hexagonal TiWMo2Co12 [P-6m2], Ta replacing Mo (TaMo), substitution level 1/6 / MACE-MPA-0 (machine-learned potential) / substitution energy -0.71 eV